Calculated properties

RhPdZnGa (space group F-43m), (110) surface, 4.2 Å film | vdW-DF3-opt1 (remark: doubtful: it includes the strain energy of another functional's geometry) | specific surface energy 1.55 J m-2
Hf5Ru4In (space group P4/mmm), (110) surface, 9.0 Å film | GGA-PBEsol | specific surface energy 2.16 J m-2
ZnSb2 (space group P21/c), (001) surface, 12.9 Å film | BEEF-vdW (remark: doubtful: it includes the strain energy of another functional's geometry) | specific surface energy 0.45 J m-2
intermetallic V8Pt(101) (space group I4/mmm, No. 139), thickness t = 8.6 Å | r²SCAN | specific surface energy 2.86 J m-2
rubidium platinum telluride Rb2PtTe2 (space group Immm, No. 71), (100) face, thickness t = 10.0 Å | BEEF-vdW (remark: doubtful: it includes the strain energy of another functional's geometry) | specific surface energy 0.61 J m-2
intermetallic SrScPd2Al(100) (space group I-4m2, No. 119), thickness t = 6.4 Å | r²SCAN | specific surface energy 1.10 J m-2
intermetallic VCuAl(100) (space group P4/nmm, No. 129), thickness t = 7.6 Å | SCAN+rVV10 (remark: doubtful: it includes the strain energy of another functional's geometry) | specific surface energy 2.40 J m-2
magnesium platinum gallium silicide Mg4Pt2GaSi (space group P-6m2, No. 187), (11-20) face, thickness t = 4.3 Å | MACE-MPA-0 (machine-learned potential) | specific surface energy 0.91 J m-2
GdCd2 (space group P6/mmm), (11-20) surface, 4.9 Å film | HSE (remark: doubtful: it includes the strain energy of another functional's geometry) | specific surface energy 0.95 J m-2
Ba3Ag2Sn2 (space group C2/m), (010) surface, 9.9 Å film | r2SCAN+SOC (remark: doubtful: it includes the strain energy of another functional's geometry) | specific surface energy 0.63 J m-2
TaGeSb(100) (space group P4/nmm, No. 129), thickness t = 7.4 Å | HSE (remark: doubtful: it includes the strain energy of another functional's geometry) | specific surface energy 1.68 J m-2
barium copper arsenide BaCuAs (space group I4_1md, No. 109), (100) face, thickness t = 4.4 Å | rev-vdW-DF2 (remark: doubtful: it includes the strain energy of another functional's geometry) | specific surface energy 0.81 J m-2
KNaTeBr6(11-20) (space group P312, No. 149), thickness t = 7.3 Å | r2SCAN+rVV10 | specific surface energy 0.24 J m-2
Sc3CuAl2 (space group P4/mmm), (101) surface, 6.1 Å film | GGA-PBEsol | specific surface energy 1.58 J m-2
LaRuNAs(100) (space group P4/nmm, No. 129), thickness t = 6.1 Å | r²SCAN | specific surface energy 1.47 J m-2
intermetallic VCr5(010) (space group Cmmm, No. 65), thickness t = 6.0 Å | r2SCAN+rVV10 | specific surface energy 3.98 J m-2
B2PSb(11-20) (space group R3m, No. 160), thickness t = 6.9 Å | HSE (remark: doubtful: it includes the strain energy of another functional's geometry) | specific surface energy 1.26 J m-2
PuIr2Si2 (space group P4/nmm), (100) surface, 8.2 Å film | GGA-PBEsol (remark: not the ground state) | specific surface energy 1.91 J m-2
LiHTe(110) (space group Pmc2_1, No. 26), thickness t = 7.4 Å | DFT-LDA | specific surface energy 0.23 J m-2
intermetallic TiV2Cr(110) (space group P4/mmm, No. 123), thickness t = 6.2 Å | GGA-PBEsol | specific surface energy 2.51 J m-2
europium ruthenium hydride Eu2RuH6 (space group Fm-3m, No. 225), (110) face, thickness t = 7.8 Å | r²SCAN (remark: doubtful: it includes the strain energy of another functional's geometry) | specific surface energy 0.83 J m-2
intermetallic Ba5Sr4Mg(101) (space group P4/mmm, No. 123), thickness t = 12.9 Å | vdW-DF-cx (remark: doubtful: it includes the strain energy of another functional's geometry) | specific surface energy 0.69 J m-2
intermetallic Ti3WNi2(110) (space group P4/mmm, No. 123), thickness t = 4.4 Å | r²SCAN | specific surface energy 2.16 J m-2
intermetallic Ni5Al3(100) (space group Pbam, No. 55), thickness t = 4.9 Å | r2SCAN+rVV10 | specific surface energy 2.65 J m-2
lead tin sulfide Pb5SnS6 (space group P2/m, No. 10), (110) face, thickness t = 7.2 Å | r²SCAN | specific surface energy 0.31 J m-2
Ba2HfOS3(010) (space group Immm, No. 71), thickness t = 12.4 Å | HSE | specific surface energy 0.65 J m-2
LaY4Al2 (space group R-3m), (10-11) surface, 4.5 Å film | r²SCAN | specific surface energy 1.29 J m-2
FrZnI3 (space group Cmc21), (010) surface, 7.4 Å film | GGA-PBEsol | specific surface energy 0.05 J m-2
yttrium antimonide Y2Sb (space group P4/nmm, No. 129), (100) face, thickness t = 4.4 Å | r²SCAN | specific surface energy 0.99 J m-2
intermetallic TiW8(110) (space group I4/mmm, No. 139), thickness t = 6.7 Å | r²SCAN | specific surface energy 3.56 J m-2
chromium tin oxide CrSnO4 (space group I-4m2, No. 119), (100) face, thickness t = 3.8 Å | r²SCAN | specific surface energy 0.81 J m-2
Ga4P3Sb (space group I-42m), (100) surface, 14.0 Å film | optPBE-vdW (remark: doubtful: it includes the strain energy of another functional's geometry) | specific surface energy 1.17 J m-2